Mg_Ga point defect near the interface of a coherent Al0.25Ga0.75N epilayer on GaN(0001) (3.7 Å from the Al0.25Ga0.75N/Ga-face GaN(0001) interface (interface 1), on the GaN side) was studied in r²SCAN (remark: one site in one model; shallow levels aren't counted), where its q (E_VBM ≤ EF ≤ E_CBM, GaN) equals -1 e.
Within r²SCAN, an N vacancy with added O near the interface of Si3N4 on the polar faces of GaN (6.0 Å from the Si3N4/N-face GaN(000-1) interface (interface 2), on the GaN side) (remark: one site in one model; shallow levels aren't counted) is found to have a q (E_VBM ≤ EF ≤ E_CBM, GaN) of 1 e.
the nitrogen vacancy with an added oxygen atom near the interface of Al2O3 deposited on GaN(0001) (0.9 Å from the Al2O3/N-face GaN(000-1) interface (interface 2), on the GaN side) was studied in HSE06 (remark: one site in one model; shallow levels aren't counted), where its q (E_VBM ≤ EF ≤ E_CBM, GaN) equals 1 e.